DFT results

At the r2SCAN level, Se substituting for Hg in HgO [P3221] (1 in 12) (remark: doubtful: it includes the strain energy of another functional's geometry) shows a substitutional energy of 0.95 eV.

At the vdW-DF2 level, an In dopant on an Al site (InAl) (site 2 of 2) in Mg-Zr-Al compound MgZr<sub>12</sub>Al<sub>3</sub> [P4/mmm, tetragonal] (1 in 6) (remark: doubtful: it includes the strain energy of another functional's geometry) shows a substitutional energy of 0.66 eV.

According to HSE06, a Pd dopant on an Au site (PdAu) in Ba<sub>2</sub>MgAu<sub>6</sub>Si (barium magnesium gold silicide) [R-3m, rhombohedral] (1 in 18) has a substitutional energy of -0.50 eV.

At the r2SCAN level, a Bi dopant on a Hf site (BiHf) (next to 6 Se) in a sheet of Hf3 S4 Se6 Zr2 (1 in 6) shows a substitutional energy of 4.59 eV.

According to r2SCAN, P substituting for N (site 2 of 4) in Sc5Al3N8 [P2/m] (1 in 16) has a substitutional energy of 4.67 eV.

According to rMS-RPBEl, a Ge dopant on an Al site (GeAl) in Ru-Al compound RuAl<sub>2</sub> [I4/mmm, tetragonal] (1 in 32) has a substitutional energy of 0.83 eV.

At the TM level, a Sb dopant on a Sn site (SbSn) in Ni-Sn compound Ni<sub>3</sub>Sn [P6<sub>3</sub>/mmc, hexagonal] (1 in 6) (remark: doubtful: it includes the strain energy of another functional's geometry) shows a substitutional energy of 0.08 eV.

At the r2SCAN level, Bi substituting for In in antiperovskite La3InO [Pm-3m] (1 in 8) (remark: doubtful) shows a substitutional energy of -0.37 eV.

According to BEEF-vdW, a Se dopant on a Cl site (SeCl) (site 1 of 3) in Br1 Cl5 Ru2 [Amm2, orthorhombic] (1 in 20) (remark: doubtful: it includes the strain energy of another functional's geometry) has a substitutional energy of 0.85 eV.

According to r²SCAN+SOC, a Hf dopant on a W site (HfW) in Ta<sub>2</sub>WN<sub>3</sub> (tantalum tungsten nitride) [P3, trigonal] (1 in 6) has a substitutional energy of -4.67 eV.

At the PBEsol level, Cu substituting for Mg in MgZrPtPd [F-43m] (1 in 8) shows a substitutional energy of 0.95 eV.

According to SevenNet-0 (machine-learned potential), an Y dopant on an In site (YIn) in D019 Ti<sub>3</sub>In [P6<sub>3</sub>/mmc, hexagonal] (1 in 6) has a substitutional energy of 1.71 eV.

According to r²SCAN-L, a Be dopant on an Ir site (BeIr) in L10 NbIr (1 in 16) (remark: doubtful: it includes the strain energy of another functional's geometry) has a substitutional energy of 1.25 eV.

At the SCAN+rVV10 level, a Pd dopant on a Ge site (PdGe) in rutile germanium dioxide (1 in 16) (remark: doubtful: it includes the strain energy of another functional's geometry) shows a substitutional energy of 4.02 eV.

According to rVV10, P substituting for S (site 1 of 2) in Pt2SSe2Te [Cm] (1 in 6) has a substitutional energy of 0.42 eV.

At the PBEsol level, a Hg dopant on an Al site (HgAl) in Mg-Zr-Rh-Al compound MgZrRhAl [F-43m, cubic] (1 in 8) shows a substitutional energy of 1.04 eV.

At the PBEsol level, Ca substituting for Ag in AgCu2PS4 [Pmn21] (1 in 4) shows a substitutional energy of -2.20 eV.

At the r²SCAN-L level, a Zr dopant on a Hf site (ZrHf) in Hf1 K2 O6 Po1 [Fm-3m, cubic] (1 in 4) shows a substitutional energy of 0.34 eV.

At the optB88-vdW level, a Cl dopant on a Se site (ClSe) in Ba1 Cu1 La1 S2 Se1 [Cmcm, orthorhombic] (1 in 6) (remark: doubtful: it includes the strain energy of another functional's geometry) shows a substitutional energy of 0.13 eV.

At the HSE06 level, a Nb dopant on a Ta site (NbTa) in Ti-Ta-Co-Al compound TiTaCo<sub>2</sub>Al<sub>4</sub> [Pmm2, orthorhombic] (1 in 4) shows a substitutional energy of -0.24 eV.

At the PBEsol level, a Nb dopant on an Ag site (NbAg) (site 2 of 2) in Ag3 P1 Se4 [Pmn2<sub>1</sub>, orthorhombic] (1 in 12) shows a substitutional energy of 0.07 eV.

At the MACE-MPA-0 (machine-learned potential) level, a Li dopant on a Si site (LiSi) in Hf<sub>5</sub>Si<sub>3</sub> (hafnium silicide) [P6<sub>3</sub>/mcm, hexagonal] (1 in 12) shows a substitutional energy of 3.02 eV.

At the LDA level, Sb on a lattice site (SbSe) in gray selenium (1 in 27) (remark: doubtful) shows a substitutional energy of -0.06 eV.

At the HSE06 level, a Ga dopant on a Ge site (GaGe) (site 2 of 2) in Ge2 Si5 Sn1 [Pmm2, orthorhombic] (1 in 8) (remark: doubtful: it includes the strain energy of another functional's geometry) shows a substitutional energy of 0.69 eV.